Computed values

compound & system & theory & remark & isotropic hyperfine constant A$_{iso}$ of ¹H [MHz] & ¹H A-tensor principal value (smallest by absolute value) [MHz] & ¹H HFCC (intermediate-magnitude principal component) [MHz] & largest-magnitude principal value of the ¹H hyperfine tensor [MHz] \\
\hline
low-density a-InGaZnO$_{4}$ model with ρ = 4.75 g·cm⁻³ & H atom (neighbours Ga at 1.56 Å (which has 3 O); nearest O at 2.77 and 2.97 Å) at an O vacancy holding one H (charge 0; as H on metal; the missing O was bonded to 1 Ga and 2 Zn; nearest metals Ga at 1.7 Å, Zn at 2.8 Å, Zn at 2.8 Å, In at 3.0 Å and In at 3.6 Å) & DFT (r2SCAN) & not checked against measurements; a learned potential made the glass; this form is never the stable one in HSE06 & 16.3 & 13.8 & 14.2 & 20.8 \\
amorphous GaZnO_x (Ga/Zn = 5/1) & H atom (no metal; nearest O at 2.62 and 2.70 Å; H at 0.746 Å) at an O vacancy with two H 2.3 and 2.4 Å away (charge +1; as H2; the missing O was bonded to 3 Ga; the metals nearest to the vacant site are Ga at 1.7 Å, Ga at 2.6 Å, Ga at 2.8 Å, Ga at 2.9 Å and Ga at 3.4 Å) & LAK on r²SCAN geometries & not checked against measurements; a learned potential made the glass; this form is never the stable one in HSE06 & 14.5 & 12.6 & 13.4 & 17.5 \\